Calculated properties

At the HSE06-D3(BJ)//r²SCAN+rVV10 level, the etch step (*O)3SiF + HF(g) → (*O)2SiF2 + *OH (HF breaking the Si-O back bond, with a neighbouring group of the surface as the proton's relay) on amorphous SiO₂ with 1.4 × 10¹⁴ free OH groups/cm² (at the Si atom initially bonded to one F (1.58 Å) and three O (1.62, 1.64, 1.66 Å), 1.62 Å bond cleaved, 1.45 nm² surface cell) (remark: r2SCAN+rVV10 missed its lab check on barriers; one patch of a glass that a learned potential made; one site of one small amorphous model; the surface is metastable, as it has a lower form) shows an activation energy from the adsorbed state of 1.66 eV, a TS energy relative to isolated reactants of 1.27 eV and an activation energy of the reverse reaction of 2.41 eV.

According to RPBE//r²SCAN+rVV10, the reaction Si3H8(g) + H* → SiH3* + Si2H6(g) (exchange with a surface group; the molecule's Si atom gives one of its own H atoms to the leaving group, and takes the surface's) at a surface Si atom at a step's edge on H-covered Si(001)-2×1 with unrebonded SB steps (surface supercell of 4.73 nm²) (remark: not checked against measurements) has an activation energy from the adsorbed state of 1.67 eV, an ETS relative to separated reactants of 2.04 eV, an energy barrier of the reverse surface reaction, from adsorbed products of 1.60 eV and an overall energy barrier including desorption (largest rise from any state to a later one) of 2.04 eV.